1. SnTlAgCl5F [P1]: LDA (remark: doubtful: it includes the strain energy of another functional's geometry) mixing enthalpy with respect to P312 AgTlSnF6 and P312 AgTlSnCl6 -17.50 meV/atom
2. SnTlAgCl3F3 [P1]: LDA (remark: doubtful: it includes the strain energy of another functional's geometry) mixing enthalpy with respect to P312 AgTlSnF6 and P312 AgTlSnCl6 -30.00 meV/atom